With optPBE-vdW, we obtain for CrMoNb₆ (I4/mmm) a density of states within about 0.2 eV of the Fermi level of 1.046 states/eV per atom.
With r²SCAN+D3(BJ)-ATM, we obtain for a (1 0 0)-oriented surface of WTi₂B₂ (P4/mbm) (6.0 Å slab) a density of states within about 0.2 eV of the Fermi level of 0.632 states/eV per atom.